DFT results

Formula  Symmetry  Case  Functional  Remark  Result
amorphous In-Zn oxide (In:Zn = 5:1)  -  O atom (of a hydroxyl; neighbours Zn at 2.06 Å (which has 4 O), In at 2.23 Å (6 O), In at 2.28 Å (5 O); H at 0.982 Å; 0.98 Å from the defect) at interstitial H (charge +1; as a hydroxyl; nearest metals In at 2.4 Å, Zn at 2.5 Å, In at 2.6 Å, Zn at 2.9 Å and In at 3.2 Å), 1 eV broadening, energy scale calibrated to ZnO's measured peak  LAK with a full core hole on r²SCAN geometries  not checked against measurements; a learned potential made the glass  peak absorption cross section at the oxygen K edge (1st peak out of 2) 1.27 Mb; O K-edge XAS intensity at the top of peak 2 of 2 (as a cross section) 0.46 Mb
monoclinic ZrO$_2$  P2$_1$/c  W-for-Zr substitution, charge +1, spin 1/2, about C1 symmetry, nucleus: Zr with 7 O at 2.04 to 2.27 Å, 3.33 Å from the atom with the most spin  DD-PBE0 on HSE06 geometries  not checked against measurements  ⁹¹Zr nuclear quadrupole coupling constant (NQCC) -25.0 MHz
hydroxylated m-HfO$_2$($\bar{1}$11) surface (OH coverage: 2.3 nm⁻² terminal, 2.3 nm⁻² bridging)  -  gain peak (mostly the O-H stretch of weakly hydrogen-bonded OH bonded to Hf) in the infrared difference spectrum (after less before, reacting groups only, field normal to the surface, 20 cm-1 line width) of the step O-H* + RuCp2 → O-Ru(C5H5)* + CpH, supercell cross-section 1.3 nm²  r²SCAN+rVV10  such values missed their lab check in r2SCAN+rVV10; the product may have lower forms  ω$_{harm}$ 3778 cm^-1
α-cristobalite SiO$_2$(101) slab with 4.9 single Si–OH groups per square nanometer of surface  -  reaction O-AlMe(OiPr)* + N2H4 → O-Al(OiPr)(NHNH2)* + CH4 (co-reactant's ligand exchange; following O-H* + AlMe2(OiPr) → O-AlMe(OiPr)* + CH4; the grafted Al is bonded to one O and one OH of the surface), slab area 1.63 nm² per cell  HSE06-D3(BJ)//r²SCAN+rVV10  not checked against measurements; includes a rearrangement of the surface  reactant adsorption energy (negative if bound) -0.97 eV
Si(100)-2×1 fully terminated by H–Si–Si–H dimers  -  reaction Si-H* + Si(NMe2)4 → Si-Si(NMe2)3* + HNMe2 (ligand exchange on a hydrogen-ended surface), slab area 1.18 nm² per cell  RPBE//r²SCAN+rVV10  not checked against measurements; a higher saddle may lie on the way; the saddle covers only part of the step  energy barrier relative to the adsorbed reactants 2.63 eV; E(TS) − E(separated reactants) 3.07 eV; activation barrier for the reverse reaction, starting from the adsorbed products 1.91 eV; effective activation barrier E$_{eff}$ (maximum height of any state above any preceding state, desorption included) 3.07 eV
wurtzite InN  -  Si-for-In substitution, defect charge +1, concentration 1e20 cm⁻³, carrier-phonon scattering not included  r²SCAN + T-matrix and Boltzmann transport  this method missed its lab check on dopants that give free carriers; the defect's scattering is probably a little low  lattice thermal conductivity perpendicular to the c axis at 300 K 58.5 W/m-K; lattice thermal conductivity along the c axis at 300 K 63.0 W/m-K
single Pt adatom at a close-packed step of Au(100)  -  -  r²SCAN+rVV10  this method missed its lab check on metal adatoms; one such structure, met by chance  adsorption energy vs. the gas-phase atom in the incorporated or restructured geometry -5.447 eV
gas-phase ion-pair formation e⁻ + V(SiMe3)Cl3 → V(SiMe3)Cl2⁺ (rearranged) + Cl⁻ + e⁻  -  -  ωB97M-V//ωB97X-D3(BJ)  not checked against measurements  reaction threshold energy from thermochemistry at 0 K 6.19 eV
amorphous In-Ga oxide (In:Ga = 2:1)  -  O atom (of a hydroxyl; neighbours In at 2.15 Å (which has 5 O), In at 2.30 Å (7 O), In at 2.56 Å (7 O); H at 0.967 Å; 0.97 Å from the defect) at interstitial H (charge -1; as a hydroxyl; nearest metals In at 2.6 Å, In at 2.6 Å, Ga at 2.8 Å, Ga at 2.9 Å and In at 2.9 Å)  DFT (r2SCAN)  such values missed their lab check; a learned potential made the glass; it may ionize in a larger cell; metals trap two of the electrons, and in HSE06 such forms are almost never as stable as charge +1; includes a lasting rearrangement of the glass  ¹⁷O quadrupole coupling constant (C_Q) -6.46 MHz; quadrupolar asymmetry parameter η$_Q$ 0.56
glassy La$_2$Hf$_2$O$_7$  -  reaction La-O + NH3 → La-NH2 + H-O of one molecule with one La-O bond, attack at La in 8-fold O coordination, breaking a typical 2.55 Å bond to O, which has 1 Hf and 3 La nearest neighbors and bond angles of 101°, 111° and 115° with that bond  rev-vdW-DF2 on r²SCAN+rVV10 geometries  barely checked against measurements; a learned potential made the glass; other bonds change too; probably about 0.2 eV too low, to judge by coupled cluster on molecules; the search is unsure in glasses with a metal; the attacked bond doesn't fully break; includes a lasting rearrangement of the glass; a higher saddle may lie on the way  transition-state energy relative to the gas-phase molecule and pristine glass 1.78 eV
the aqueous cleavage of the Si-C bond of SiF3-CH2F (a cluster model of a low-k film, as made or after a plasma) by HF  -  3 further explicit waters, etchant at 1 mol/L, associative path  ωB97M-V/SMD//B3LYP-D4  this method missed its lab check  E$_{elec}$(RC) rel. to isolated reactants -23.3 kJ mol⁻¹; electronic energy of the first transition state relative to the separated reactants (Si-F forms, Si-O forms and H transfer) 3.7 kJ/mol; ΔE$_{elec}$ of the intermediate (adduct) vs. separated reactants -47.5 kJ mol⁻¹; electronic energy of the second transition state (Si–C bond breaking with hydrogen transfer) with respect to the isolated reactants 57.4 kJ mol⁻¹; relative electronic energy of the product complex (separated reactants set to zero) -169.1 kJ mol⁻¹
Si2H6 adsorbed on Si-terminated Mo3Si(110) precovered with 8.9 Si per nm²  -  1.35 nm² cell  r²SCAN+rVV10//rev-vdW-DF2  the same calculation in rev-vdW-DF2 missed its lab check on clean surfaces; an adsorbate has partly split; it binds differently on the clean surface  shift in adsorption energy vs. the clean surface (positive if weaker) 1.44 eV